Crystal, Symmetry, System, Method, Remark, Result
diamond cubic Si, Fd-3m, "Bi on Si's site next to S on Si's site, charge 0, Cs but nearly C3v symmetry", HSE06 at r2SCAN's lattice, -, "S–Si separation averaged over 3 neighbours of the defect's sulfur atom (64-site supercell, single-k-point sampling) 2.310 Å"
single manganese adatom at a close-packed step of Ag(100), -, -, transition-state theory on RPBE with r2SCAN+rVV10's prefactor, the same calculation in r2SCAN+rVV10 missed its lab check on barriers, terrace diffusion hop rate per path at 25 °C 80000 s⁻¹; terrace diffusion hop rate per path at 100 °C 2.7e+06 s⁻¹; terrace diffusion hop rate per path at 250 °C 1.5e+08 s⁻¹; terrace diffusion hop rate per path at 400 °C 1.4e+09 s⁻¹
"aminated monoclinic HfO2(001), with 3.8 bridging NH2 and 3.8 bridging OH per nm², after adding 3.8 HF per nm²", -, "one impact of a neutral 25 eV Ar atom, θ_i = 0°, b = 0.12 Å from F at +0.3 Å and 1.94 Å from Hf at −0.8 Å relative to the top, T_slab = 0 K, at max force on the projectile", RPBE on r2SCAN geometries, "not checked against measurements; one trajectory, not a mean", "potential energy U, with U = 0 for the slab at rest and the projectile infinitely far away 9.70 eV"
amorphous Ga-Zn mixed oxide with a molar Ga-to-Zn ratio of 1:2, -, "Ga atom (neighbours O at 1.83, 1.84 and 1.87 Å; H at 1.62 Å; nearest metal Zn at 2.78 Å; 1.62 Å from the defect) at an O vacancy with one H 2.1 Å away (charge +1; as H on metal; the missing O was bonded to 3 Ga; the metals nearest to the vacant site are Ga at 1.9 Å, Ga at 2.2 Å, Ga at 2.4 Å, Zn at 2.6 Å and Zn at 2.7 Å)", HSE06 on r2SCAN geometries, "such values missed their lab check; a learned potential made the glass; the sign means little, as η is near 1", ⁷¹Ga quadrupole coupling C_Q (eQV_zz/h) 10.0 MHz; quadrupole asymmetry parameter η 0.94
tetragonal rutile SnO₂, -, "Os_Sn defect, overall spin moment 0 μB when the defect charge is +2, 1 μB when it is +1, metastable arrangement when it is +1", HSE06, a lower electronic state was found; such values missed their lab check, "Franck–Condon energy E_FC in final charge state +2, from the ground-state geometry of initial charge state +1 0.77 eV; Huang–Rhys factor in charge state +2, starting from the geometry of charge state +1 16; energy of the effective phonon mode at charge +2, 1D configuration coordinate for the +2/+1 transition 40 meV; Franck–Condon energy E_FC in final charge state +1, from the ground-state geometry of initial charge state +2 0.78 eV; Huang–Rhys factor in charge state +1, starting from the geometry of charge state +2 16; energy of the effective phonon mode at charge +1, 1D configuration coordinate for the +2/+1 transition 41 meV"
hydroxylated (0001) slab of wurtzite ZnO (bridging OH: 5.6 nm⁻²), -, "surface Zn atom (bonded to 4 O; 1.3 Å below the adsorbate-free surface's top heavy atom; one of 2 alike) beside the adsorbed product of the step OH* + H2S → SH* + H2O, adsorbate coverage of 0.92 per nm²", PBEsol ΔSCF on r2SCAN+rVV10 geometries, "its lab check passed, but had no case like this; the slab has an unscreened polarization field; the slab's own field lowers the top's lines by roughly 0.2 eV against the substrate's; its calibration, in a metal, may not carry over; the product may have lower forms", "Zn 2p3/2 BE (vs. E_vac of the adsorbate-free surface, one-point calibration to experiment) 1024.63 eV"
amorphous 2:1:1 indium-gallium-zinc oxide, -, "O atom (bonded to 1 In, 1 Ga and 1 Zn; to 1 In, 2 Ga and 1 Zn without the defect; 2.32 Å from the defect) at an O vacancy with one H 2.2 Å away (charge -1; as H on metal; the missing O was bonded to 1 In and 2 Ga; the metals nearest to the vacant site are Ga at 1.0 Å, Ga at 1.8 Å, In at 2.7 Å, In at 3.0 Å and Zn at 3.4 Å)", r2SCAN, "such values missed their lab check; a learned potential made the glass; metals trap two of the electrons, and in HSE06 such forms are almost never as stable as charge +1", ¹⁷O quadrupolar coupling constant C_Q 3.34 MHz; quadrupole asymmetry parameter η 0.20
hexagonal La₂O₃, -, Co_La defect, r2SCAN, -, Bader charge on Co for defect charge state q = +4 1.73 e; Bader charge on Co for defect charge state q = +3 1.66 e; Bader charge on Co for defect charge state q = +1 1.71 e; Bader charge on Co for defect charge state q = 0 1.56 e; Bader charge on Co for defect charge state q = -1 1.25 e; Bader charge on Co for defect charge state q = -2 0.71 e